First-principles data

Be$_{3}$Ni [P6$_{3}$/mmc, No. 194], spin-unpolarized / r2SCAN / shear modulus: 55 GPa / Young's modulus: 149 GPa
PtSn4 [Ccce] / r2SCAN / shear modulus: 37 GPa / Young's modulus: 94 GPa
VSiAs [P4/nmm, No. 129] / r2SCAN / shear modulus: 123 GPa / Young's modulus: 293 GPa
TaTlS$_{3}$ [Pnma, No. 62] / r2SCAN / shear modulus: 17 GPa / Young's modulus: 44 GPa
KTaO2(TeO3) [P21/m] / r2SCAN / shear modulus: 37.7 GPa / Young's modulus: 96 GPa
Mn$_{2}$CrC$_{2}$ [Pnma, No. 62], spin-unpolarized / PBE / shear modulus: 149 GPa / Young's modulus: 390 GPa
Re$_{5}$CeB$_{4}$ [P2/m, No. 10] / r2SCAN / shear modulus: 127 GPa / Young's modulus: 326 GPa
Pt$_{6}$LiB [R-3, No. 148] / r2SCAN / shear modulus: 32 GPa / Young's modulus: 92 GPa
Zn$_{6}$Pt$_{2}$Ni$_{4}$Sr$_{3}$ [I4/mmm, No. 139] / r2SCAN+rVV10 / shear modulus: 19 GPa / Young's modulus: 53 GPa
Al$_{4}$La$_{3}$B$_{12}$ [I4/mmm, No. 139] / PBE / shear modulus: 81 GPa / Young's modulus: 200 GPa
beta-disilver telluride [P2$_{1}$/c, No. 14] / r2SCAN+rVV10 / shear modulus: 13.5 GPa / Young's modulus: 36.3 GPa
NiReP [Pnma, No. 62] / r2SCAN / shear modulus: 100 GPa / Young's modulus: 266 GPa
IrTa$_{8}$ [R-3, No. 148] / r2SCAN / shear modulus: 72 GPa / Young's modulus: 196 GPa
VWB4 [P63mc], no spin / PBE / shear modulus: 239 GPa / Young's modulus: 563 GPa
huanzalaite (magnesium wolframate) / r2SCAN+U / shear modulus: 70 GPa / Young's modulus: 182 GPa
Be$_{4}$MnCr [F-43m, No. 216] / r2SCAN / shear modulus: 152 GPa / Young's modulus: 305 GPa